1. Rb8Co3O8 (rubidium cobalt oxide) [C2/m, #12]: r²SCAN+U Nv at 300 K 1.6e+21 cm^-3, E(VB) − E(VB−1) in the spin channel of the valence-band maximum 0.00 eV, absolute VBM↑–VBM↓ separation 0.67 eV
2. CaLaMnRuO6 [Pc]: r²SCAN+U Nv at 300 K 5.5e+19 cm^-3, E(VB) − E(VB−1) in the spin channel of the valence-band maximum 0.00 eV, absolute VBM↑–VBM↓ separation 0.87 eV
3. FrEuCl3 (francium europium chloride) [P4/mbm, #127]: r²SCAN+rVV10 Nv at 300 K 1.3e+21 cm^-3, E(VB) − E(VB−1) in the spin channel of the valence-band maximum 0.00 eV
4. Ce2SiO4Se [Pbcm, #57]: r²SCAN+U Nv at 300 K 4e+20 cm^-3, E(VB) − E(VB−1) in the spin channel of the valence-band maximum 0.00 eV, absolute VBM↑–VBM↓ separation 0.34 eV
5. La2CuFeO6 (lanthanum copper iron oxide) [C2/m, #12]: r²SCAN+U Nv at 300 K 1.7e+19 cm^-3, E(VB) − E(VB−1) in the spin channel of the valence-band maximum 0.03 eV, absolute VBM↑–VBM↓ separation 0.33 eV
6. Ag3Zn2F8 (silver zinc fluoride) [C2/m, #12]: r2SCAN meta-GGA Nv at 300 K 3.2e+20 cm^-3, E(VB) − E(VB−1) in the spin channel of the valence-band maximum 0.00 eV, absolute VBM↑–VBM↓ separation 0.04 eV
7. Ba5Co5O14 (barium cobalt oxide) [C2, #5]: r²SCAN+U Nv at 300 K 1.9e+20 cm^-3, E(VB) − E(VB−1) in the spin channel of the valence-band maximum 0.15 eV, absolute VBM↑–VBM↓ separation 0.05 eV
8. Tl2CdUS4 [P2/m]: r²SCAN+rVV10 Nv at 300 K 1.6e+20 cm^-3, E(VB) − E(VB−1) in the spin channel of the valence-band maximum 0.40 eV, absolute VBM↑–VBM↓ separation 0.99 eV
9. EuAlH5 (europium aluminum hydride) [P2_12_12_1, #19]: r2SCAN meta-GGA Nv at 300 K 4.8e+20 cm^-3, E(VB) − E(VB−1) in the spin channel of the valence-band maximum 0.00 eV, absolute VBM↑–VBM↓ separation 2.94 eV
10. Sr3GdRhO6 [R-3c]: r2SCAN meta-GGA Nv at 300 K 1.3e+20 cm^-3, E(VB) − E(VB−1) in the spin channel of the valence-band maximum 0.03 eV, absolute VBM↑–VBM↓ separation 0.04 eV
11. CrTi5(PO4)6 [P1, #1]: r²SCAN+U Nv at 300 K 3e+20 cm^-3, E(VB) − E(VB−1) in the spin channel of the valence-band maximum 0.30 eV, absolute VBM↑–VBM↓ separation 1.96 eV
12. Rb2PbPuBr8 (rubidium lead plutonium bromide) [P2/m, #10]: r²SCAN+rVV10 Nv at 300 K 2.4e+20 cm^-3, E(VB) − E(VB−1) in the spin channel of the valence-band maximum 0.19 eV, absolute VBM↑–VBM↓ separation 0.01 eV
13. K2VCl6 (potassium vanadium chloride) [Pnnm, #58]: r²SCAN+U+rVV10 Nv at 300 K 8.6e+19 cm^-3, E(VB) − E(VB−1) in the spin channel of the valence-band maximum 0.11 eV, absolute VBM↑–VBM↓ separation 0.38 eV
14. RbNiRhBr6 (rubidium nickel rhodium bromide) [P312, #149]: r²SCAN+U+rVV10 Nv at 300 K 1.1e+21 cm^-3, E(VB) − E(VB−1) in the spin channel of the valence-band maximum 0.00 eV, absolute VBM↑–VBM↓ separation 0.01 eV
15. RaCo3V2O8(OH)2 [R-3m]: r²SCAN+U Nv at 300 K 7.4e+19 cm^-3, E(VB) − E(VB−1) in the spin channel of the valence-band maximum 0.18 eV, absolute VBM↑–VBM↓ separation 0.24 eV
16. Na4Co3PaO8 [C2/m]: r²SCAN+U Nv at 300 K 5.3e+19 cm^-3, E(VB) − E(VB−1) in the spin channel of the valence-band maximum 0.31 eV, absolute VBM↑–VBM↓ separation 0.31 eV
17. vacancy-ordered double perovskite Cs2RhCl6: r²SCAN+rVV10 Nv at 300 K 3e+20 cm^-3, E(VB) − E(VB−1) in the spin channel of the valence-band maximum 0.07 eV, absolute VBM↑–VBM↓ separation 0.25 eV
18. Rb2NpPuSe4 [P2/m]: r²SCAN+rVV10 Nv at 300 K 3.1e+19 cm^-3, E(VB) − E(VB−1) in the spin channel of the valence-band maximum 0.30 eV, absolute VBM↑–VBM↓ separation 1.74 eV
19. K3Gd(BO3)2 [Pnnm, #58]: r2SCAN meta-GGA Nv at 300 K 1.3e+20 cm^-3, E(VB) − E(VB−1) in the spin channel of the valence-band maximum 0.00 eV, absolute VBM↑–VBM↓ separation 0.00 eV
20. CaLaCoFeO6 [Pc, #7]: r²SCAN+U Nv at 300 K 3.6e+19 cm^-3, E(VB) − E(VB−1) in the spin channel of the valence-band maximum 0.00 eV, absolute VBM↑–VBM↓ separation 0.55 eV
21. Sr2AmSbO6 [P2_1/c, #14]: r2SCAN meta-GGA Nv at 300 K 1e+20 cm^-3, E(VB) − E(VB−1) in the spin channel of the valence-band maximum 0.02 eV, absolute VBM↑–VBM↓ separation 2.58 eV
22. Mg2MnSc3S8 (magnesium manganese scandium sulfide) [C2/m, #12]: r2SCAN meta-GGA Nv at 300 K 3.7e+19 cm^-3, E(VB) − E(VB−1) in the spin channel of the valence-band maximum 0.52 eV, absolute VBM↑–VBM↓ separation 0.56 eV
23. NaInUCl6 (sodium indium uranium chloride) [P-31c, #163]: r²SCAN+U Nv at 300 K 2.1e+19 cm^-3, E(VB) − E(VB−1) in the spin channel of the valence-band maximum 0.00 eV, absolute VBM↑–VBM↓ separation 0.30 eV
24. MnP2O6 [C2/c]: r²SCAN+U Nv at 300 K 8.7e+20 cm^-3, E(VB) − E(VB−1) in the spin channel of the valence-band maximum 0.05 eV, absolute VBM↑–VBM↓ separation 0.06 eV
25. CsMnSbCl6 [P312, #149]: r²SCAN+U+rVV10 Nv at 300 K 1.8e+21 cm^-3, E(VB) − E(VB−1) in the spin channel of the valence-band maximum 0.21 eV, absolute VBM↑–VBM↓ separation 0.06 eV
26. NaCoHfS3 (sodium cobalt hafnium sulfide) [P2_1/m, #11]: r2SCAN meta-GGA Nv at 300 K 1.2e+20 cm^-3, E(VB) − E(VB−1) in the spin channel of the valence-band maximum 0.06 eV, absolute VBM↑–VBM↓ separation 0.04 eV
27. KCoVCl6 (potassium cobalt vanadium chloride) [C2, #5]: r²SCAN+U+rVV10 Nv at 300 K 1.6e+20 cm^-3, E(VB) − E(VB−1) in the spin channel of the valence-band maximum 0.05 eV, absolute VBM↑–VBM↓ separation 0.54 eV
28. RbZnPuTe3 (rubidium zinc plutonium telluride) [Cmcm, #63]: r²SCAN+rVV10 Nv at 300 K 7.2e+18 cm^-3, E(VB) − E(VB−1) in the spin channel of the valence-band maximum 0.16 eV, absolute VBM↑–VBM↓ separation 0.67 eV
29. HgMnCl4 (mercury manganese chloride) [R-3m, #166]: r²SCAN+U+rVV10 Nv at 300 K 2e+20 cm^-3, E(VB) − E(VB−1) in the spin channel of the valence-band maximum 0.00 eV, absolute VBM↑–VBM↓ separation 0.42 eV
30. cuprorivaite (Egyptian blue): r2SCAN meta-GGA Nv at 300 K 7e+20 cm^-3, E(VB) − E(VB−1) in the spin channel of the valence-band maximum 0.00 eV, absolute VBM↑–VBM↓ separation 0.67 eV
31. PbNp(PO4)2 [R-3, #148]: r2SCAN meta-GGA Nv at 300 K 1.6e+21 cm^-3, E(VB) − E(VB−1) in the spin channel of the valence-band maximum 0.00 eV, absolute VBM↑–VBM↓ separation 1.22 eV
32. CoMn3O8 [R-3m]: r²SCAN+U+rVV10 Nv at 300 K 9.9e+20 cm^-3, E(VB) − E(VB−1) in the spin channel of the valence-band maximum 0.13 eV, absolute VBM↑–VBM↓ separation 0.12 eV